Crystal & Symmetry & Case & Method & Remark & Result \\
\hline
partially F-terminated AlN(0001) (three F to every four top Al atoms) & - & C atom (bonded to 3 H, and to Al of the surface) of intact adsorbed InMe3, coverage 1.00 per nm² & r2SCAN on r2SCAN+rVV10 geometries & the slab has an unscreened polarization field; partly dissociated, with a bond stretched by over 18%; at best metastable, as a reacted form is lower; a bond of the surface opens & Bader charge of C (ground state) -0.79 e; Bader charge of C (with the core hole, counting its charge) -1.42 e; adsorbate's gain of Bader electrons with the core hole (which overstates the charge transfer) 0.20 \\
reaction Ni(CH2CHCH2)(Cp)* → Ni(CH2CCH2)(Cp)* + H* on Si-terminated NiSi2(111) precovered with 5.2 CH2CHCH2 per nm² & - & 1.15 nm² cell & optB88-vdW//rev-vdW-DF2 & the same calculation in rev-vdW-DF2 missed its lab check on clean surfaces' barriers; the surface itself rearranges; the layer rearranges into a lower form than its reference; the layer has a lower arrangement that the search missed; counts from the reactant's rearranged layer; the top may be too high, as its layer is in a higher form than the reactant's; the search may have missed a lower arrangement of the layer & activation barrier from the adsorbed reactant 2.60 eV \\
aqueous-phase reaction of HF$_2$⁻ with SiH(SiH$_3$)$_2$-SiH$_3$ (Si cluster model) that breaks the Si-Si bond & - & 1 further explicit water, etchant at 1 mol/L, an alternative to the lowest path found, associative path & DLPNO-CCSD(T)/CBS//B3LYP-D4 plus ωB97M-V/SMD solvation & this method missed its lab check; with so few waters the barrier may be far off & Gibbs energy barrier at 25 °C (largest rise from the reactants or any minimum reached first) 134.6 kJ/mol \\
4H-SiC & - & carbon–oxygen complex (C$_{\mathrm{i}}$–O$_{\mathrm{i}}$), net spin 0 μB at charge 0 and 1 μB at charge -1, in a metastable form at charge 0 & DFT (r2SCAN) & such values missed their lab check & relaxation energy (charge 0, from the geometry of charge -1) 0.43 eV; Huang Rhys factor (charge 0, from the geometry of charge -1) 5.4; effective phonon energy (charge 0, along the 0/-1 configuration coordinate) 74 meV; relaxation energy (charge -1, from the geometry of charge 0) 0.45 eV; Huang Rhys factor (charge -1, from the geometry of charge 0) 5.4; effective phonon energy (charge -1, along the 0/-1 configuration coordinate) 77 meV \\
(Mg, Zr) co-doped layered hexagonal AlN with 16.7% Mg and 16.7% Zr on the cation sites, layers held flat & - & clamped to the wurtzite phase's (0001) plane at +3% biaxial strain, one quasi-random Al32Mg8Zr8N48 cell & r2SCAN+rVV10 & not checked against measurements & lattice constant a 3.340 Å; lattice constant c 4.398 Å \\
Al$_3$Ta & I4/mmm & D022 structure, in compression along [110], other stresses relaxed & RPBE & past the first instability in r2SCAN & true compressive stress (at 14% compressive strain) 75.1 GPa; true compressive stress (at 16% compressive strain) 94.3 GPa; true compressive stress (at 18% compressive strain) 116.6 GPa; true compressive stress (at 20% compressive strain) 142.5 GPa; true compressive stress (at 22% compressive strain) 172.5 GPa; true compressive stress (at 24% compressive strain) 206.4 GPa \\
single In adatom on clean RuAl(110) & - & - & transition-state theory on RPBE with rev-vdW-DF2's prefactor & the same calculation in r2SCAN+rVV10 missed its lab check on barriers & rate per path of hopping in the easiest direction (25 °C) 5.1e+08 s⁻¹; rate per path of hopping in the easiest direction (100 °C) 3e+09 s⁻¹; rate per path of hopping in the easiest direction (250 °C) 2.3e+10 s⁻¹; rate per path of hopping in the easiest direction (400 °C) 7.2e+10 s⁻¹ \\
gaseous AlO2 & - & name: aluminium dioxide & binary-encounter-Bethe (BEB) theory on G0W0 levels//ωB97X-D3(BJ) & not checked against measurements & electron energy at the peak of the ionization cross section 80 eV \\
SiO$_2$-on-Si$_3$N$_4$ structure & - & Si atom (bonded to 4 O at 1.66 to 1.79 Å and 1 N at 1.71 Å; bonded to the added O; 0.2 Å into the amorphous SiO2 from the interface) at interstitial O (charge -2; 0.8 Å into the amorphous SiO2 from the interface) in a stack & hybrid DFT (HSE06) & one small model of the interface; atoms move off their sites & intrinsic-atomic-orbital (IAO) charge of Si (ground state) 1.68 e \\
α-In$_2$Se$_3$-type Ga$_2$SeTe$_2$ monolayer ordered Se-Ga-Te-Ga-Te upward & - & relaxed from a polar start, fourfold metal below and sixfold above & DFT (r2SCAN) & not checked against measurements; rough, as the gap is nearly or fully closed; the polar form is unstable; another form is lower than the polar one; a negative gap means that bands overlap & theoretical band gap -0.1 eV \\
Zr(C2H4)CpCl2 adsorbed on Al-terminated D023-ZrAl3(110) & - & - & rev-vdW-DF2 & - & shortest bond from adsorbate Zr to surface Al 2.95 Å; shortest bond from adsorbate Zr to surface Zr 3.30 Å; shortest bond from adsorbate C to surface Al 2.03 Å; shortest bond from adsorbate Cl to surface Al 2.34 Å; longest Zr-C bond length within the adsorbate 2.71 Å; longest C-C bond length within the adsorbate 1.54 Å \\
MgAl$_2$O$_4$ with an amorphous structure & - & one He atom, at one cell's bottleneck, in a ring of 3 Al, 1 Mg and 4 O atoms, centred 1.79 Å from the nearest atom of the undisturbed glass, closest contact He to Al 1.87 Å & r2SCAN+rVV10 & not checked against measurements; a learned potential made the glass & barrier to permeation (highest point of the easiest path through the glass, relative to the free gas) 1.71 eV; barrier to diffusion (highest point of the easiest path through the glass, relative to the lowest site) 1.67 eV; zero-point correction to the barrier to permeation 0.09 eV \\
Cu(100) (clean surface) & - & ordered monolayer of the phosphonic acid C6H6F9O3P (R-PO(OH)2 → RPO3H* + ½ H2, R = 1H,1H,2H,2H-perfluorohexyl), 2.63 molecules per nm², 1 per cell & rev-vdW-DF2 & this kind of calculation missed its lab check; such tilts were far too large & tilt of the tails from the surface normal 46 degrees \\
Cu(Me-amd) adsorbed on Al-terminated θ-CuAl2(001) precovered with 2.2 Me-amd per nm² & - & 1.83 nm² cell, Me-amd: N,N'-dimethylacetamidinate & rev-vdW-DF2 & this method missed its lab check on clean surfaces; the surface itself rearranges; it may split as it lands; the layer has a lower arrangement that the search missed & adsorption energy (negative if bound) -4.21 eV \\
a bilayer of PtSSe (S-Pt-Se from the bottom) on GaS midway between AbbA BcA and AbbA CaB stacking & - & sites lettered from the bottom, anions in capitals, strained to a common lattice & rev-vdW-DF2 & not checked against measurements; sensitive to the choice of valence shells & energy relative to AbbA BcA stacking 21.39 meV per unit cell; interlayer spacing between the facing atomic planes 3.076 Å \\
In replacing As near the interface of HfO$_2$ on In-terminated InAs(001) & - & 1.1 Å into the InAs from interface 2, the lower cation-terminated (001) face of InAs against HfO2, at a site bonded to 4 In & TASK & one site in one model; one charge is only metastable; includes a wider rearrangement of the stack; not converged with the cell's size; the same calculation in HSE06 missed its lab check & transition level above valence band of InAs (+4/+3) 0.67 eV; transition level above valence band of InAs (+3/+2) -0.14 eV \\